Computed values

compound, case, theory, remark, result
the reaction SiH2I2* → SiHI2* + H* on Si-terminated tetragonal MoSi2(112) precovered with 14.5 F per nm², 1.24 nm² cell, rev-vdW-DF2, "this method missed its lab check on clean surfaces' barriers; the layer has a lower arrangement that the search missed; the surface itself rearranges; the layer rearranges into a higher form than its reference, and a lower one may exist; may include a further rebuilding of the surface", energy of the activated complex relative to the reactant in the gas phase 0.86 eV
the reaction CH3CH(CH3)OH* → CH3CH(CH3)O* + H* on Rh(111) precovered with 1.9 (Cp) per nm², 1.57 nm² cell, rev-vdW-DF2, this method missed its lab check on clean surfaces' barriers; any barrier to entering the layer is left out, energy of the activated complex relative to the reactant in the gas phase -0.11 eV
reaction CH3OH* → CH3* + OH* on Ru(10-15) precovered with 2.2 tmm per nm², "1.35 nm² cell, tmm: trimethylenemethane", RPBE//rev-vdW-DF2, the layer has a lower arrangement that the search missed; counts from the reactant's rearranged layer; the search may have missed a lower arrangement of the layer, "energy of the activated complex relative to the reactant in the gas phase 1.50 eV; change in apparent activation energy relative to the clean surface, both measured from the gas phase 0.60 eV"
elementary step IrCl(CO)3* → IrCl(CO)2* + CO* on Ir(111) at an Zn precoverage of 15.5 nm⁻², 1.03 nm² of surface per periodic cell, rev-vdW-DF2, "this method missed its lab check on clean surfaces' barriers; the barrier may be too high, as the path starts above the reactants' lowest state; the path may rise further; only an estimate, as no saddle converged; further bonds break past the saddle", energy of the activated complex relative to the reactant in the gas phase -0.04 eV
MoOCl4(a) → MoOCl3(a) + Cl(a) on the Mo(110) surface with a preadsorbed aluminum density of 14.3 atoms/nm², 1.12 nm² of surface per periodic cell, r2SCAN+rVV10//rev-vdW-DF2, the same calculation in rev-vdW-DF2 missed its lab check on clean surfaces' barriers, energy of the activated complex relative to the reactant in the gas phase -4.62 eV
reaction Ti(N(CH3)2)2Cl2* → Ti(CH3NCH2)(N(CH3)2)Cl2* + H* on Al-terminated Al3Ti(110) precovered with 17.1 H per nm², 1.4 nm² of surface per periodic cell, optB88-vdW//rev-vdW-DF2, "the same calculation in rev-vdW-DF2 missed its lab check on clean surfaces' barriers; the barrier may be far too high, as the path may not begin at the reactant's lowest pose; the layer rearranges into a higher form than its reference, and a lower one may exist; the search may have missed a lower arrangement of the layer; the barrier may be too low, as DFT didn't follow the whole path", "energy of the activated complex relative to the reactant in the gas phase -0.21 eV; change in apparent activation energy relative to the clean surface, both measured from the gas phase 0.36 eV"
the reaction Al(CH3)2Cl* → Al(CH3)Cl* + CH3* on Al-terminated γ-TiAl(110) precovered with 7.3 Br per nm², 1.37 nm² cell, RPBE//rev-vdW-DF2, "the layer has a lower arrangement that the search missed; the barrier may be too high, as the path starts above the reactants' lowest state; the surface itself rearranges; may include a further rebuilding of the surface; any barrier to entering the layer is left out", energy of the activated complex relative to the reactant in the gas phase 1.16 eV
the reaction Ti(N(CH3)2)4* → Ti(N(CH3)2)3* + N(CH3)2* on Si-terminated C54-TiSi2(111) precovered with 13.2 H per nm², 1.82 nm² cell, RPBE//rev-vdW-DF2, "the layer has a lower arrangement that the search missed; the surface itself rearranges; counts from the reactant's rearranged layer; the top may be too high, as its layer is in a higher form than the reactant's; the search may have missed a lower arrangement of the layer; may include a further rebuilding of the surface; any barrier to entering the layer is left out", energy of the activated complex relative to the reactant in the gas phase 2.71 eV
the reaction SiH2Cl2* → SiH2Cl* + Cl* on Co/Si-terminated CoSi(100) precovered with 3.4 CH2CHCH2 per nm², 1.17 nm² cell, rev-vdW-DF2, "this method missed its lab check on clean surfaces' barriers; the saddle has no imaginary mode on a rigid slab; the layer rearranges into a higher form than its reference, and a lower one may exist", "energy of the activated complex relative to the reactant in the gas phase -0.66 eV; change in apparent activation energy relative to the clean surface, both measured from the gas phase 0.58 eV"
reaction SiH3CH3* → CH3* + SiH3* on Ru/Si-terminated CsCl-type RuSi(110) precovered with 8.2 CH3 per nm², 0.97 nm² of surface per periodic cell, RPBE//rev-vdW-DF2, "the saddle has no imaginary mode on a rigid slab; the surface itself rearranges; the layer rearranges into a higher form than its reference, and a lower one may exist; the saddle is mainly another motion than the bond's breaking", "energy of the activated complex relative to the reactant in the gas phase 3.48 eV; change in apparent activation energy relative to the clean surface, both measured from the gas phase 2.88 eV"
SiH4* dissociation into SiH3* and H* on Si-terminated CoSi2(111) with 9.9 preadsorbed Cl atoms per nm², 1.12 nm² of surface per periodic cell, rev-vdW-DF2, "this method missed its lab check on clean surfaces' barriers; the layer has a lower arrangement that the search missed; the surface itself rearranges; the layer rearranges into a higher form than its reference, and a lower one may exist; may include a further rebuilding of the surface", energy of the activated complex relative to the reactant in the gas phase 1.20 eV
Pt(CH2CHCH2)2* → Pt(CH2CHCH2)(CH2CHCH)* + H* on Si-terminated PtSi(011) (b < a < c) with 5.7 I nm⁻² preadsorbed, 1.58 nm² of surface per periodic cell, rev-vdW-DF2, "this method missed its lab check on clean surfaces' barriers; only an estimate, as no saddle converged", "energy of the activated complex relative to the reactant in the gas phase 0.32 eV; change in apparent activation energy relative to the clean surface, both measured from the gas phase 3.23 eV"
reaction NiCp(NO)* → Ni(NO)* + (Cp)* on Si-terminated NiSi2(111) precovered with 2.6 N(CH3)2 per nm², 1.15 nm² of surface per periodic cell, RPBE//rev-vdW-DF2, -, "energy of the activated complex relative to the reactant in the gas phase 1.13 eV; change in apparent activation energy relative to the clean surface, both measured from the gas phase 1.15 eV"
the reaction Co(CO)4* → Co(CO)3* + CO* on Al/Co-terminated CoAl(110) precovered with 3.3 C2H5 per nm², 0.91 nm² cell, optB88-vdW//rev-vdW-DF2, "the same calculation in rev-vdW-DF2 missed its lab check on clean surfaces' barriers; the barrier may be too high, as the path starts above the reactants' lowest state", energy of the activated complex relative to the reactant in the gas phase -3.25 eV
reaction RhF6* → RhF5* + F* on Si-terminated MnP-type RhSi(011) (axes b < a < c) precovered with 10.1 F per nm², 1.58 nm² of surface per periodic cell, rev-vdW-DF2, "this method missed its lab check on clean surfaces' barriers; the layer has a lower arrangement that the search missed; the saddle has no imaginary mode on a rigid slab; a structure isn't fully relaxed; the surface itself rearranges; the layer rearranges into a higher form than its reference, and a lower one may exist; may include a further rebuilding of the surface; any barrier to entering the layer is left out", energy of the activated complex relative to the reactant in the gas phase -5.08 eV